Y$_2$K$_2$SeS$_3$ (Cm) | GGA-PBEsol (remark: doubtful: it relaxed to a cell whose proportions differ from the given one's by over 8%) | compression modulus: 43 GPa
SnMoS$_4$ (I$\bar{4}$) | r2SCAN+rVV10 | calculated bandgap energy: 0.21 eV
Sr3Al2As3P (C2), +2.4% uniaxial strain along [100] | r2SCANh | calculated min. direct gap: 1.978 eV
ordered Sr$_{0.5}$Ca$_{0.5}$O$_2$ (C2) | vdW-DF2 | electron band mass: 1.37 m0
NaTl2TaO4 (Cm) | r²SCAN | volume per atom: 19.0 Å^3/atom
fluorite-type purple plague | r²SCAN | unit cell dimension a: 6.010 Å | ρ: 7.677 g/cc | mean nearest-neighbour distance: 2.603 Å; vs expt.: a = 5.997 Å (cF12), density 7.5 g/cm³ (C1)
VNbB$_8$ (C2/m), pressurized to 3 GPa | GGA-PBEsol (remark: without LO-TO splitting) | maximum zone-center phonon frequency (no LO-TO splitting): 903 cm^-1
SrIrZn2 (R3m), -1.5% biaxial strain in the (0001) plane | SevenNet-l3i5 (machine-learned potential) | lowest zone-center optical phonon frequency (negative if imaginary): 64.35 cm^-1
Hf8Rh2AgAu (I4/mmm) | GGA-PBEsol | compression modulus: 147 GPa
CuLaGe$_2$Si (I4mm) | GGA-PBEsol | room-temperature resistivity: 17.1 uOhm cm
CuAu-ordered copper aluminum disulfide | GGA-PBEsol | formation energy from the elements: -0.83 eV/atom
potassium orthovanadate (I$\bar{4}$2m) | GGA-PBEsol | static relative permittivity: 6.2
BeCd3Te3Se (R3m) | r2SCAN+D3(BJ) | volume per atom: 29.4 Å^3/atom
RbCs$_2$Br$_3$ (P$\bar{3}$m1) | MACE-MPA-0 (machine-learned potential) | compression modulus: 11 GPa
CuPtHf$_4$ (P4/mmm) | SevenNet-0 (machine-learned potential) | G$_{VRH}$: 25.48 GPa | E$_{VRH}$: 71.98 GPa | C$_{11}$: 169.5 GPa | C$_{12}$: 125.8 GPa | C$_{13}$: 120.0 GPa | C$_{33}$: 163.6 GPa
Al$_8$CuRhW$_2$ (P312) | MACE-MPA-0 (machine-learned potential) | lowest zone-center optical phonon frequency (negative if imaginary): 81.90 cm^-1
Cu3AsSe4 (P-43m), at 1 GPa | PET-OMat-S (machine-learned potential) | lowest zone-center optical phonon frequency (negative if imaginary): 50.01 cm^-1
RuLaBa$_2$O$_6$ (R$\bar{3}$) | HSE (remark: not the ground state; doubtful: two programs disagree under PBEsol) | lowest zone-center optical phonon frequency (negative if imaginary): 35.14 cm^-1
NaLaS$_2$ (R3m) | DFT-LDA (remark: doubtful: it includes the strain energy of another functional's geometry) | formation energy from the elements: -1.87 eV/atom
Ba$_4$SbTe$_2$I (I4/mmm) | r²SCAN | formation energy from the elements: -1.92 eV/atom
Zr$_3$ZnN$_4$ (I4/mmm), using the MgZr$_3$N$_4$ cell parameters | r²SCAN | near-Fermi-level density of states (DOS, window half-width ≈ 0.2 eV): 0.233 states/eV per atom
BeAg2PbS4 (I-4) | HSE | calculated min. direct gap: 1.060 eV
CrMoN (P4/nmm), using the NbCrN cell parameters | OFR2 | near-Fermi-level density of states (DOS, window half-width ≈ 0.2 eV): 0.514 states/eV per atom
W$_2$V$_2$O$_{11}$ (R$\bar{3}$m) | HSE06+D3 | calculated bandgap energy: 1.79 eV